We ran r2SCAN on a Tb3Ru2Ge3(100) slab (space group Cmcm) (Tb3Ru2Ge3-terminated, with Tb3Ru2Ge3 beneath) and found that its work function Φ is 4.09 eV.
We ran r2SCAN on an YB4(221) slab (space group P4/mbm) (terminated by half a plane of B, with Y beneath) and found that its work function Φ is 3.67 eV. In experiments on YB4 (phase not stated), the work function is 3.45 eV (1890 K, effective work function, approximate, thermionic emission).
We ran r2SCAN on the (111) surface of LiAuSb (space group F-43m) (ending in Au over Sb) and found that its work function Φ is 5.01 eV.
We ran r2SCAN on a LuAuSi(0001) slab (space group P-6m2) (Au-terminated, with Si beneath) and found that its work function Φ is 4.44 eV.
When the (100) surface of Ba2LaGeSe5 (space group Cmc21) (ending in Ba2LaGeSe5 over Ba2LaGeSe5) is calculated with r2SCAN+rVV10, the work function Φ is 4.32 eV.
When a LiEu4(CN2)3I3(11-21) slab (space group P63/mmc) (N-terminated, with Eu2I beneath) is calculated with r2SCAN, the work function Φ is 2.43 eV.
We ran r2SCAN on a CaSc4Pd5(101) slab (space group P4/mmm) (Sc-terminated, with Pd beneath) and found that its work function Φ is 3.56 eV.
We ran r2SCAN on a B2 YbAg(111) slab (terminated by half a plane of Ag, with Yb beneath) and found that its work function Φ is 3.02 eV.